Computed values

[r2SCAN with HSE06 band edges] 4H-carborundum [P6_3mc], Cu atom occupying a C lattice site (Cu_C), on the 2a site with 4 Si neighbours at a mean 1.89 Å (remark: a charge may not be stable; such peaks were too low in GaN; this method missed its lab check on levels): emission peak energy for radiative electron capture in charge state +2 = 1.31 eV